Calculated properties

- AsGa, pair made of a Ga-on-As antisite and a H interstitial defect (Ga_As–H_i), charge -1, Cs symmetry, local vibrational mode: the highest of 3, an asymmetric Ga-H-Ga stretch: PBEsol at r2SCAN's lattice (remark: the cell may be too small; rough, as the stretch pulls hard on its neighbours) harmonic vibrational frequency (64-site supercell, single k-point) 1633 cm-1
- α-cristobalite SiO2(101) with 4.9 single silanols per nm², band of the O-H stretch of OH bonded to Hf (the 2nd highest in wavenumber of 3 such; one mode per cell) at the reacting site before the step Hf-O-H* + Ti(OMe)4 → Hf-O-Ti(OMe)3* + MeOH (earlier: HfCl4 binds at O-H and loses Cl as HCl, then H2O replaces the grafted group's Cl with OH, releasing HCl (three times)), 1.6 nm² cell: r2SCAN+rVV10 (remark: such values missed their lab check in r2SCAN+rVV10) harmonic frequency ω 3852 cm-1, Morse estimate of the anharmonic vibrational wave number 3667 cm-1, vibrational wavenumber in the harmonic approximation with hydrogen exchanged for deuterium 2806 cm-1
- InP, pair made of In-site Be and P-site N (Be_In–N_P), charge +2, Cs symmetry, local vibrational mode: the 6th highest of 9 found about its light atoms, in a phonon gap: r²SCAN (remark: its lab check passed, but had no case like this) harmonic frequency ω 276 cm-1
- HfO4Zr [Pc], pair made of O-site N and Hf-site Sc (N_O–Sc_Hf), polar orthorhombic phase, Hf and Zr in alternate (001) planes, charge +2, at a 3-fold site of O, C1 symmetry, local vibrational mode: the only one: RPBE at r2SCAN's lattice (remark: its lab check passed, but had no case like this) harmonic frequency ω 909 cm-1
- GaN, pair made of Ga-site In and a Be interstitial defect (In_Ga–Be_i), charge +2, Cs symmetry, local vibrational mode: the 3rd highest of 5, in a phonon gap: HSE06 at r2SCAN's lattice (remark: its lab check passed, but had no case like this) harmonic frequency ω 487 cm-1
- bare (100) facet of TiN, band of the antisymmetric Si-C stretch of CH3 bonded to Si (mixed with the rock of CH3 bonded to Si; the lower in wavenumber of 2 such; 2 modes per cell) at the reacting site after the step SiMe3Cl → SiMe3* + Cl*, 1.2 nm² cell: GGA-PBEsol (remark: such values missed their lab check in r2SCAN+rVV10; the product may have lower forms) harmonic band position averaged over modes with intensities as weights 648 cm-1
- β-Si3N4(0001) with 6.0 NH2 and 6.0 NH per nm², band of the rock of NH2 bonded to Si (the higher in wavenumber of 2 such; 4 modes per cell) at the reacting site after the step N-MoF5* + N2H4 → N-MoF4(NHNH2)* + HF (earlier: MoF6 binds at N-H and loses F as HF; one surface proton had also moved), 1.5 nm² cell: r2SCAN+rVV10 (remark: such values missed their lab check in r2SCAN+rVV10; the product may have lower forms) harmonic band position averaged over modes with intensities as weights 904 cm-1, vibrational wavenumber in the harmonic approximation with hydrogen exchanged for deuterium 733 cm-1
- zinc-blende ZnS [F-43m], P on S's site, charge +3, C1 symmetry, local vibrational mode: the 2nd highest of 4 found about its light atoms, mainly a stretch of S-P: RPBE at r2SCAN's lattice (remark: the defect has a further local mode, which wasn't calculated; the cell may be too small) harmonic vibrational frequency (64-site supercell, single k-point) 402 cm-1